{"formula": "Fr2PdF5", "sg": "P4/mmm", "xc": "HSE", "theoretical minimum vertical gap between the valence and conduction bands [eV]": 3.01}
{"formula": "La2Mo2O9", "sg": "#1", "xc": "HSE", "theoretical minimum vertical gap between the valence and conduction bands [eV]": 4.15, "theoretical band gap in the presence of spin-orbit coupling [eV]": 4.14}
{"formula": "F6NaSrV", "sg": "#149", "xc": "HSE", "theoretical minimum vertical gap between the valence and conduction bands [eV]": 3.75}
{"formula": "C13H6Br2ClN2O3Re", "sg": "P-1", "xc": "r2SCAN+rVV10", "theoretical minimum vertical gap between the valence and conduction bands [eV]": 2.16, "theoretical band gap in the presence of spin-orbit coupling [eV]": 2.08}
{"formula": "AsBa2SbZn", "sg": "#11", "xc": "HSE", "theoretical minimum vertical gap between the valence and conduction bands [eV]": 0.84, "theoretical band gap in the presence of spin-orbit coupling [eV]": 0.79, "theoretical min. direct gap (incl. SOC) [eV]": 0.79}
{"formula": "Mg2SnCl6", "sg": "P-31m", "xc": "HSE", "theoretical minimum vertical gap between the valence and conduction bands [eV]": 4.47, "theoretical band gap in the presence of spin-orbit coupling [eV]": 4.22, "theoretical min. direct gap (incl. SOC) [eV]": 4.24}
{"formula": "Mg2MnO6Te", "sg": "#146", "xc": "HSE", "theoretical minimum vertical gap between the valence and conduction bands [eV]": 3.01, "theoretical band gap in the presence of spin-orbit coupling [eV]": 3.01}
{"formula": "NbRaRbS4", "sg": "#11", "xc": "HSE", "theoretical minimum vertical gap between the valence and conduction bands [eV]": 3.27, "theoretical band gap in the presence of spin-orbit coupling [eV]": 3.23, "theoretical min. direct gap (incl. SOC) [eV]": 3.27}
{"formula": "NaNp2Rb3Te6", "sg": "#12", "xc": "HSE", "theoretical minimum vertical gap between the valence and conduction bands [eV]": 1.70}
{"formula": "Br6GaNaPb2", "sg": "#146", "xc": "HSE", "theoretical minimum vertical gap between the valence and conduction bands [eV]": 3.41, "theoretical band gap in the presence of spin-orbit coupling [eV]": 2.18, "theoretical min. direct gap (incl. SOC) [eV]": 2.37}
{"formula": "BrClHRb3", "sg": "#11", "xc": "HSE", "theoretical minimum vertical gap between the valence and conduction bands [eV]": 4.51, "theoretical band gap in the presence of spin-orbit coupling [eV]": 4.38}
{"formula": "CoLiPtS4", "sg": "#74", "xc": "HSE", "theoretical minimum vertical gap between the valence and conduction bands [eV]": 2.14, "theoretical band gap in the presence of spin-orbit coupling [eV]": 1.63, "theoretical min. direct gap (incl. SOC) [eV]": 2.16}